Simulation summary

Within optB88-vdW//rev-vdW-DF2, the reaction CH3OH* → CH3* + OH* on Ru(10-15) precovered with 1.2 dmpd per nm² (1.69 nm² cell, dmpd: 2,4-dimethylpentadienyl) (remark: not checked against measurements) is found to have an energy change of the surface reaction, each species adsorbed on its own of -1.25 eV.
Within r2SCAN+rVV10, a short-circuited Ni(111)/wurtzite Al₀.₆₇Sc₀.₃₃N(0001)/Ni(111) capacitor (8-cation-plane alloy film, zigzag-chain minority-cation order, Ni (fcc) strained to match, abrupt contacts, single-domain state, planes indexed from the contact P points away from) (remark: not checked against measurements) is found to have an out-of-plane polar cation–anion displacement in cation layer 1 of 0.50 Å, an out-of-plane polar cation–anion displacement in cation layer 2 of 0.50 Å, an out-of-plane polar cation–anion displacement in cation layer 3 of 0.50 Å, an out-of-plane polar cation–anion displacement in cation layer 4 of 0.51 Å, an out-of-plane polar cation–anion displacement in cation layer 5 of 0.51 Å and an out-of-plane polar cation–anion displacement in cation layer 6 of 0.51 Å.
Within rev-vdW-DF2//r2SCAN+rVV10, the removal of one surface atom as SiBr(g) on Br/Si(111), coverage 3.9 Br nm⁻², adsorbed on the clean 2×2 adatom/rest-atom reconstruction (lateral cell area of 1.53 nm²) (remark: not checked against measurements; an upper bound) is found to have an energy of removal at the most favourable site found, using surface ligands where any are needed of 4.39 eV.
Within rev-vdW-DF2 with spin-orbit coupling, an antiparallel bilayer of GaSe-type AlSe on HfSe2 in AbC AccA stacking (sites lettered from the bottom, anions in capitals, strained to a common lattice) (remark: not checked against measurements) is found to have a computed Eg of 0.34 eV.
A pair made of a zirconium-for-silicon substitution and copper in an interstitial position (Zr_{Si}–Cuᵢ) in quartz (SiO₂) [P3₂21, #154] (charge 0, spin 1/2, about C1 symmetry, nucleus: Cu with 3 O at 2.13 to 2.44 Å and 1 Zr at 2.61 Å, part of the defect and with the most spin) was studied in r2SCAN on HSE06 geometries (remark: this charge is never the stable one), where its spin density integrated over the atom's Voronoi cell equals 0.425 electrons.
the surface reaction Al(N(CH₃)₂)3(ads) + CoCl₂(ads) → Al(N(CH₃)₂)3Cl(ads) + CoCl(ads) on Al/Co-terminated CoAl(110) was studied in harmonic transition-state theory on RPBE//rev-vdW-DF2 (remark: the program warned about an electronic state; the barrier may be far too high, as the path may not begin at the reactant's lowest pose), where its common logarithm of the rate constant of the forward reaction in s⁻¹ per site, at 200 °C and unit coverages equals 4.3, its common logarithm of the rate constant of the forward reaction in s⁻¹ per site, at 300 °C and unit coverages equals 5.7, its common logarithm of the rate constant of the forward reaction in s⁻¹ per site, at 400 °C and unit coverages equals 6.7 and its log10 kb (s⁻¹ per site, unit coverages) at 300 °C equals 8.6.
Within HSE06 on r2SCAN geometries, an In atom (bonded to 6 O; 3.02 Å from the defect) at interstitial H (charge +1; as a hydroxyl; nearest metals Ga at 2.6 Å, In at 2.6 Å, In at 2.8 Å, In at 3.0 Å and In at 3.3 Å) in amorphous In-Ga-Zn oxide (In:Ga:Zn = 4:1:1) (remark: such values missed their lab check, which had only other elements; a learned potential made the glass; the structure isn't a minimum in HSE06; includes a lasting rearrangement of the glass) is found to have a ¹¹⁵In nuclear quadrupole coupling constant (C_Q) of 168 MHz.
Within DFT (r2SCAN), interstitial C near the interface of nitrided SiO2 on 4H-SiC(11-20) (0.9 Å into the 4H-SiC from interface 2, bonded to 1 C + 2 Si at charge +2, bonded to 4 Si at charge -2, Fermi level at the VBM of 4H-SiC, against graphite) (remark: one site in one model; its depth differs with its charge; not checked against measurements) is found to have an E_f (q = +2) of 4.56 eV.
A Ga atom (neighbours O at 1.90, 1.95, 1.95 and 2.01 Å; H at 1.59 Å; nearest metal Ga at 2.92 Å; 1.59 Å from the defect) at interstitial H (charge -1; as H on metal; nearest metals Ga at 1.6 Å, Zn at 2.5 Å, Zn at 3.0 Å, Zn at 3.1 Å and Zn at 3.2 Å) in amorphous GaZnO_x (Ga/Zn = 2/1) was studied in r2SCAN ΔSCF (remark: not checked against measurements; a learned potential made the glass; usually not the lowest form at this charge; without the cell's charged background, about 0.2 eV higher per unit of positive charge), where its XPS chemical shift ΔEb of the Ga 2p level relative to its mean in the defect-free film equals -0.79 eV.
heavily doped InSb (F-43m) with 3.12% substitution of Sb by Sn ([Sn] = 4.5×10²⁰ cm⁻³) (periodically arranged neutral impurities, cell dimensions from r2SCAN+rVV10 for the undoped crystal, no spin-orbit interaction) was studied in TASK on r2SCAN geometries (remark: not checked against measurements), where its number of mobile holes per impurity atom equals 1.
An O atom (bonded to 4 Zn; 3.18 Å from the defect) at an O vacancy (charge 0; the missing O was bonded to 4 Zn; nearest metals Zn at 1.6 Å, Zn at 1.7 Å, Zn at 1.8 Å, Zn at 2.0 Å and Zn at 3.4 Å) in amorphous InZnO_x (In/Zn = 1/5) was studied in LAK on r2SCAN geometries (remark: such values missed their lab check; a learned potential made the glass), where its nuclear quadrupole coupling constant C_Q of ¹⁷O equals -1.71 MHz.
Within ωB97M-V/SMD//B3LYP-D4, H₃PO₄-mediated Si–N bond breaking with H₃O⁺ participation in the Si(OH)₃-NHSi(OH)₃ cluster model of SiN_x in aqueous media (1 M pre-complexed etchant, +3 explicit H2O, associative route) (remark: this method missed its lab check; ωB97M-V's Si-N barriers are far below those from measured etch rates) is found to have a gas-phase electronic contribution to the activation free energy at 25 °C of -81.1 kJ/mol, a solvation contribution to the Gibbs free energy of activation (implicit solvent, 25 °C) of 39.4 kJ/mol, a vibrational zero-point term in the activation Gibbs energy at T = 25 °C of 26.6 kJ/mol, a thermal contribution to the activation enthalpy (excluding zero-point energy) at 25 °C of -7.8 kJ/mol and an entropy correction (-TΔS) to the Gibbs activation energy at 25 °C of 74.8 kJ/mol.